Simulation summary

With HSE06 ΔSCF on r²SCAN geometries, we obtain for a Ga atom (neighbours O at 1.86, 1.88, 1.89, 1.93 and 2.06 Å; nearest metal Ga at 2.88 Å) in a-Ga2O3 (defect-free, melt-quenched sample 2) (remark: not checked against measurements; a learned potential made the glass) a ΔBE(Ga 2p) relative to the Ga mean in the defect-free film of -0.20 eV. Calculations on a vacancy of As next to a vacancy of Ga in zinc-blende GaAs [F-43m] (charge -2, atom: Ga with 4 As at 2.41 to 2.48 Å, 3.9 Å from the defect) with PBEsol ΔSCF on r²SCAN geometries (remark: such values missed their lab check, which had only other elements; one k-point can split like atoms by about 0.3 eV; less sure, as charge may have moved towards the hole) yield a Ga 2p core-level binding energy shift from the defect-free crystal of -0.65 eV. Calculations on a Ga atom (neighbours O at 1.87, 1.87 and 1.91 Å; H at 1.51 Å; nearest metal In at 2.96 Å; 1.51 Å from the defect) at an O vacancy holding one H (charge -1; as H on metal; the missing O was bonded to 2 In and 1 Ga; nearest metals Zn at 1.7 Å, In at 2.0 Å, In at 2.5 Å, Zn at 3.0 Å and Ga at 3.5 Å) in a-InGaZnO4 (cooling rate 270 K/ps) with r²SCAN ΔSCF (remark: not checked against measurements; a learned potential made the glass; it may ionize in a larger cell; metals trap two of the electrons, and in HSE06 such forms are almost never as stable as charge +1; without the cell's charged background, about 0.2 eV higher per unit of positive charge) yield a ΔBE(Ga 2p) relative to the Ga mean in the defect-free film of -0.16 eV. Calculations on a Ga atom (neighbours O at 1.83, 1.86, 1.88 and 1.91 Å; nearest metal Ga at 2.99 Å; 3.99 Å from the defect) at an O vacancy (charge +2; the missing O was bonded to 1 In and 2 Ga; nearest metals Ga at 2.6 Å, In at 2.7 Å, Ga at 3.1 Å, Ga at 3.3 Å and Zn at 3.4 Å) in amorphous mixed oxide of indium, gallium and zinc in the atomic proportions 1:4:1 with HSE06 ΔSCF on r²SCAN geometries (remark: not checked against measurements; a learned potential made the glass; includes a lasting rearrangement of the glass; without the cell's charged background, about 0.2 eV higher per unit of positive charge) yield a ΔBE(Ga 2p) relative to the Ga mean in the defect-free film of 0.39 eV. With r²SCAN ΔSCF on HSE06 geometries, we obtain for a Ga atom (bonded to 4 P at 2.39 Å; 7.8 Å into the In0.5Ga0.5P from the interface) in a stack of coherent epitaxial film of In0.5Ga0.5P on the (001) surface of GaAs (remark: atoms' shifts narrowly missed their lab check; one small model of the interface; the alloy is an ordered stand-in; includes this model's interface dipole) a Ga 2p binding energy shift relative to the average inside the GaAs layer of 0.18 eV. With HSE06 ΔSCF on r²SCAN geometries, we obtain for a Ga atom (with a share of the trapped electrons; neighbours O at 1.86, 1.90 and 1.91 Å; nearest metal In at 2.60 Å; 3.02 Å from the defect) at an O vacancy holding one H (charge -1; as H on metal; the missing O was bonded to 1 In, 1 Ga and 1 Zn; nearest metals Ga at 1.7 Å, In at 2.1 Å, Zn at 2.5 Å, Ga at 2.9 Å and Ga at 3.1 Å) in amorphous In-Ga-Zn oxide (In:Ga:Zn = 1:2:1) (remark: not checked against measurements; a learned potential made the glass; it may ionize in a larger cell; metals trap two of the electrons, and in HSE06 such forms are almost never as stable as charge +1; without the cell's charged background, about 0.2 eV higher per unit of positive charge) a ΔBE(Ga 2p) relative to the Ga mean in the defect-free film of -1.12 eV. With LAK ΔSCF on r²SCAN geometries, we obtain for a Ga atom (with a share of the trapped electrons; neighbours O at 1.82, 1.89 and 1.89 Å; nearest metal Ga at 2.52 Å; 1.57 Å from the defect) at an O vacancy (charge 0; the missing O was bonded to 2 Ga and 1 Zn; nearest metals Ga at 1.5 Å, Ga at 1.6 Å, Zn at 2.0 Å, Zn at 2.7 Å and Zn at 3.6 Å) in amorphous Ga-Zn mixed oxide with a molar Ga-to-Zn ratio of 1:2 (remark: not checked against measurements; a learned potential made the glass) a ΔBE(Ga 2p) relative to the Ga mean in the defect-free film of -0.34 eV. Calculations on a Ga atom (neighbours O at 1.81, 1.83, 1.85 and 2.00 Å; nearest metal Ga at 2.83 Å; 2.19 Å from the defect) at an O vacancy (charge +2; the missing O was bonded to 2 In and 1 Ga; nearest metals In at 2.1 Å, In at 2.2 Å, Ga at 2.2 Å, In at 3.2 Å and In at 3.9 Å) in amorphous mixed oxide of indium, gallium and zinc in the atomic proportions 4:1:1 with LAK ΔSCF on r²SCAN geometries (remark: not checked against measurements; a learned potential made the glass; without the cell's charged background, about 0.2 eV higher per unit of positive charge) yield a ΔBE(Ga 2p) relative to the Ga mean in the defect-free film of 0.44 eV. With r²SCAN ΔSCF, we obtain for the nearest metal to an H on metal at interstitial H (charge -1) in amorphous In-Ga mixed oxide with a molar In-to-Ga ratio of 1:5 (remark: not checked against measurements; a learned potential made the glass; without the cell's charged background, about 0.2 eV higher per unit of positive charge; some sites include a lasting rearrangement of the glass; most sites probably have a lower form) a Ga 2p BE shift vs. the defect-free film's Ga mean (average of 8 Ga sites) of -0.49 eV, a ΔEB(Ga 2p) relative to the Ga average in the defect-free film (minimum of 8 Ga sites) of -0.64 eV and a shift in Ga 2p core-electron binding energy (ΔCEBE) from the Ga average of the film without defects, maximum of 8 gallium sites of -0.27 eV. With HSE06 ΔSCF on r²SCAN geometries, we obtain for a Ga atom (with a share of the trapped electrons; neighbours O at 1.90, 1.91 and 2.09 Å; nearest metal Ga at 2.54 Å; 1.79 Å from the defect) at an O vacancy holding one H (charge -1; as H on metal; the missing O was bonded to 2 Ga and 1 Zn; nearest metals Ga at 1.2 Å, Ga at 1.8 Å, Zn at 2.5 Å, Ga at 3.3 Å and Ga at 3.3 Å) in amorphous Ga-Zn mixed oxide with a molar Ga-to-Zn ratio of 5:1 (remark: not checked against measurements; a learned potential made the glass; metals trap two of the electrons, and in HSE06 such forms are almost never as stable as charge +1; without the cell's charged background, about 0.2 eV higher per unit of positive charge) a ΔBE(Ga 2p) relative to the Ga mean in the defect-free film of -0.97 eV. Calculations on a Ga atom (neighbours O at 1.82, 1.83, 1.84 and 1.89 Å; nearest metal Zn at 3.01 Å) in amorphous In-Ga-Zn oxide (In:Ga:Zn = 2:1:1) (defect-free, quenched sample 3) with r²SCAN ΔSCF (remark: not checked against measurements; a learned potential made the glass) yield a ΔBE(Ga 2p) relative to the Ga mean in the defect-free film of -0.20 eV. With r²SCAN ΔSCF, we obtain for a Ga atom (neighbours O at 1.82, 1.84 and 1.96 Å; H at 1.59 Å; nearest metal In at 3.20 Å; 1.59 Å from the defect) at an O vacancy holding two H (charge +2; as one H on metal and a hydroxyl; the missing O was bonded to 2 In and 2 Ga; nearest metals Ga at 1.8 Å, Ga at 2.2 Å, In at 2.4 Å, In at 2.5 Å and Zn at 3.5 Å) in amorphous mixed oxide of indium, gallium and zinc in the atomic proportions 4:2:3 (remark: not checked against measurements; a learned potential made the glass; without the cell's charged background, about 0.2 eV higher per unit of positive charge) a ΔBE(Ga 2p) relative to the Ga mean in the defect-free film of 0.59 eV. With LAK ΔSCF on r²SCAN geometries, we obtain for the metal atom (of those within 4 Å) whose 1s level changes most at an O vacancy (charge +2) in amorphous In-Ga oxide (In:Ga = 2:1) (remark: not checked against measurements; a learned potential made the glass; without the cell's charged background, about 0.2 eV higher per unit of positive charge; some sites aren't minima in HSE06; some sites include a lasting rearrangement of the glass) a Ga 2p BE shift vs. the defect-free film's Ga mean (average of 4 Ga sites) of 0.30 eV, a ΔEB(Ga 2p) relative to the Ga average in the defect-free film (minimum of 4 Ga sites) of -0.19 eV and a shift in Ga 2p core-electron binding energy (ΔCEBE) from the Ga average of the film without defects, maximum of 4 gallium sites of 0.62 eV. With HSE06 ΔSCF on r²SCAN geometries, we obtain for a Ga atom (with a share of the trapped electrons; neighbours O at 1.88, 1.89 and 1.90 Å; nearest metal Ga at 2.42 Å; 3.06 Å from the defect) at an O vacancy holding one H (charge -1; as H on metal; the missing O was bonded to 3 Ga; nearest metals Ga at 1.8 Å, Ga at 2.4 Å, Ga at 2.5 Å, Ga at 2.6 Å and Zn at 3.0 Å) in amorphous Ga-Zn mixed oxide with a molar Ga-to-Zn ratio of 2:1 (remark: not checked against measurements; a learned potential made the glass; metals trap two of the electrons, and in HSE06 such forms are almost never as stable as charge +1; without the cell's charged background, about 0.2 eV higher per unit of positive charge) a ΔBE(Ga 2p) relative to the Ga mean in the defect-free film of -0.49 eV. Calculations on a Ga atom (neighbours O at 1.85, 1.89 and 1.94 Å; H at 1.54 Å; nearest metal Ga at 2.99 Å; 1.54 Å from the defect) at an O vacancy holding one H (charge +1; as H on metal; the missing O was bonded to 1 In and 2 Ga; nearest metals Ga at 2.1 Å, Ga at 2.4 Å, In at 2.7 Å, Zn at 3.2 Å and Zn at 3.2 Å) in amorphous mixed oxide of indium, gallium and zinc in the atomic proportions 2:1:2 with HSE06 ΔSCF on r²SCAN geometries (remark: not checked against measurements; a learned potential made the glass; without the cell's charged background, about 0.2 eV higher per unit of positive charge) yield a ΔBE(Ga 2p) relative to the Ga mean in the defect-free film of 0.13 eV. Calculations on the nearest metal to an H on metal at an O vacancy holding one H (charge -1; with two electrons trapped on metals) in amorphous In-Ga mixed oxide with a molar In-to-Ga ratio of 3:1 with LAK ΔSCF on r²SCAN geometries (remark: not checked against measurements; a learned potential made the glass; without the cell's charged background, about 0.2 eV higher per unit of positive charge; most sites may ionize in a larger cell; some sites include a lasting rearrangement of the glass; most sites are probably less stable than at charge +1) yield a Ga 2p BE shift vs. the defect-free film's Ga mean (average of 5 Ga sites) of -0.02 eV, a ΔEB(Ga 2p) relative to the Ga average in the defect-free film (minimum of 5 Ga sites) of -0.23 eV and a shift in Ga 2p core-electron binding energy (ΔCEBE) from the Ga average of the film without defects, maximum of 5 gallium sites of 0.23 eV. Calculations on a Ga atom (bonded to 3 O at 1.82 to 1.87 Å and 1 N at 1.97 Å; bonded to the added N; 6.7 Å into the amorphous InGa3Zn2O8 from the interface) at an O vacancy with added N (charge +1; 6.7 Å into the amorphous InGa3Zn2O8 from the interface) in a stack of HfO2 on InGa3Zn2O8 (both amorphous) with r²SCAN ΔSCF on HSE06 geometries (remark: atoms' shifts narrowly missed their lab check; one small model of the interface; includes a wider rearrangement of the stack) yield an EB(Ga 2p, with defect) − EB(Ga 2p, same atom without defect) of 0.12 eV. Calculations on a Ga atom (neighbours O at 1.87, 1.89, 1.92 and 2.00 Å; H at 1.68 Å; nearest metal Ga at 2.94 Å; 1.68 Å from the defect) at an O vacancy holding two H (charge +2; as one H on metal and a hydroxyl; the missing O was bonded to 1 In and 2 Ga; nearest metals Ga at 2.0 Å, In at 2.0 Å, Ga at 2.5 Å, Zn at 3.5 Å and Ga at 3.5 Å) in amorphous In-Ga-Zn oxide (In:Ga:Zn = 2:3:1) with LAK ΔSCF on r²SCAN geometries (remark: not checked against measurements; a learned potential made the glass; without the cell's charged background, about 0.2 eV higher per unit of positive charge) yield a ΔBE(Ga 2p) relative to the Ga mean in the defect-free film of -0.18 eV. Calculations on a Ga atom (bonded to 3 As at 2.57 to 2.81 Å; 2.7 Å from the defect's centre; 2.4 Å into the In0.5Ga0.5As from the interface) at O on As's site with added H (charge 0; 4.4 Å into the In0.5Ga0.5As from the interface) in a stack of Al2O3 on As-terminated In0.5Ga0.5As(001) with PBEsol ΔSCF on HSE06 geometries (remark: atoms' shifts narrowly missed their lab check; one small model of the interface; the alloy is an ordered stand-in) yield a Ga 2p XPS peak shift towards higher binding energy from the mean peak position inside defect-free In0.5Ga0.5As of -0.37 eV, a ΔE_init(Ga 2p) relative to the mean binding energy inside defect-free In0.5Ga0.5As of -0.58 eV and a screening contribution to the Ga 2p core-level shift, referenced to the average inside the In0.5Ga0.5As without the defect of 0.21 eV. Calculations on a Ga atom (neighbours O at 1.88, 1.88, 1.95 and 2.02 Å; H at 1.71 Å; nearest metal In at 3.01 Å; 1.71 Å from the defect) at an O vacancy holding one H (charge +1; as H on metal; the missing O was bonded to 1 In and 2 Ga; nearest metals Ga at 1.8 Å, In at 2.1 Å, Ga at 2.8 Å, Ga at 3.2 Å and Ga at 3.2 Å) in amorphous mixed oxide of indium, gallium and zinc in the atomic proportions 1:3:2 with LAK ΔSCF on r²SCAN geometries (remark: not checked against measurements; a learned potential made the glass; without the cell's charged background, about 0.2 eV higher per unit of positive charge) yield a ΔBE(Ga 2p) relative to the Ga mean in the defect-free film of 0.06 eV. With HSE06 ΔSCF on r²SCAN geometries, we obtain for a Ga atom (with a share of the trapped electrons; neighbours O at 1.86, 1.88 and 1.97 Å; nearest metal Ga at 2.58 Å; 1.53 Å from the defect) at an O vacancy (charge 0; the missing O was bonded to 1 In and 2 Ga; nearest metals Ga at 1.5 Å, Ga at 1.6 Å, In at 2.3 Å, In at 3.5 Å and Ga at 3.6 Å) in amorphous In-Ga mixed oxide with a molar In-to-Ga ratio of 1:1 (remark: not checked against measurements; a learned potential made the glass; includes a lasting rearrangement of the glass) a ΔBE(Ga 2p) relative to the Ga mean in the defect-free film of -0.25 eV. With r²SCAN ΔSCF, we obtain for a Ga atom (neighbours O at 1.82, 1.85, 1.85 and 1.86 Å; nearest metal Ga at 2.90 Å; 2.41 Å from the defect) at interstitial H (charge +1; as a hydroxyl; nearest metals Ga at 2.4 Å, Zn at 2.5 Å, Ga at 3.1 Å, In at 3.2 Å and Zn at 3.7 Å) in amorphous mixed oxide of indium, gallium and zinc in the atomic proportions 3:2:1 (remark: not checked against measurements; a learned potential made the glass; without the cell's charged background, about 0.2 eV higher per unit of positive charge) a ΔBE(Ga 2p) relative to the Ga mean in the defect-free film of 0.39 eV. Calculations on a Ga atom (neighbours O at 1.82, 1.84, 1.85 and 1.87 Å; nearest metal Ga at 3.16 Å) in amorphous mixed oxide of indium, gallium and zinc in the atomic proportions 2:2:1 (defect-free, melt-quenched sample 3) with r²SCAN ΔSCF (remark: not checked against measurements; a learned potential made the glass) yield a ΔBE(Ga 2p) relative to the Ga mean in the defect-free film of -0.16 eV. Calculations on a Ga atom (bonded to 4 N at 1.94 to 1.95 Å; 6.1 Å into the GaN from the interface at the Ga face (0001) of GaN) in a stack of HfO2/GaN(0001) interface with PBEsol ΔSCF on HSE06 geometries (remark: atoms' shifts narrowly missed their lab check; one small model of the interface) yield a Ga 2p binding energy shift relative to the average inside the GaN layer of 0.00 eV, a Ga 2p core-level shift in the initial-state approximation, referenced to the mean line inside the GaN of 0.00 eV and a final-state (relaxation) component of the Ga 2p chemical shift referenced to the mean peak position inside the GaN of 0.00 eV.